Calculated properties

compound; space group; system; theory; remark; result
SiC4; R3m; N substituting for C (site 8 of 8), 1 in 32; PBE; -; calculated gap between filled and empty levels 0.000 eV
GaBP2; R3m; substitutional cadmium impurity at the gallium site (Cd_Ga), 1 in 7; rev-vdW-DF2; -; calculated gap between filled and empty levels 0.000 eV
InN; F-43m; Si substituting for In, 1 in 16; AM05; -; calculated gap between filled and empty levels 0.000 eV
H4AsF; P6_3mc; substitutional oxygen impurity at the fluorine site (O_F), 1 in 6; PBE0@PBE; -; "calculated gap between filled and empty levels 3.566 eV; net spin moment of the cell 1 μB; largest spin moment on one atom 0.342 μB"
NiAs2; P-1; neutral nickel vacancy (V_Ni), 30-atom cell; PBEsol; -; calculated gap between filled and empty levels 0.000 eV
K2NiF4; Fmmm; -; r2SCAN; -; calculated gap between filled and empty levels 3.335 eV
Ge2Sb2Te5; Cm; neutral germanium vacancy (V_Ge) (site 1 of 2), 36-atom cell; PBE; -; calculated gap between filled and empty levels 0.000 eV
Li5NCl2; R-3m; O substituting for N, 1 in 4; PBE0; -; calculated gap between filled and empty levels 0.000 eV
Rb2ZnNiCl6; P-3; substitutional cesium impurity at the rubidium site (Cs_Rb), 1 in 6; PBEsol; -; calculated gap between filled and empty levels 1.199 eV
GaAlO3; R-3; Co substituting for Ga, 1 in 8; r2SCAN; -; calculated gap between filled and empty levels 0.000 eV
ordered Ga0.8Al0.2As; Cm; substitutional iron impurity at the gallium site (Fe_Ga) (site 2 of 4), 1 in 12; r²SCAN0; doubtful: the moment doesn't fit the electron count, so bands are partly filled on this k-mesh; "calculated gap between filled and empty levels 0.000 eV; net spin moment of the cell 4.5 μB; largest spin moment on one atom 3.757 μB"
Tl2CdGeTe4; I-42m; substitutional lead impurity at the thallium site (Pb_Tl), 25% Pb; PBEsol; -; calculated gap between filled and empty levels 0.000 eV
CsK3Hg4Sb4; P2/m; -; SCAN; -; calculated gap between filled and empty levels 0.000 eV
Ga5PAs4; R3m; Hg substituting for Ga (site 3 of 5), 1 in 15; PW91; -; calculated gap between filled and empty levels 0.000 eV
RbGa3; F222; substitutional tin impurity at the gallium site (Sn_Ga) (4-fold site), 1 in 18; PBE+D3; doubtful; calculated gap between filled and empty levels 0.000 eV
wurtzite AlP; -; neutral phosphorus interstitial (P_i), 36-atom cell; HSE06; -; "calculated gap between filled and empty levels 0.402 eV; largest spin moment on one atom 0.137 μB"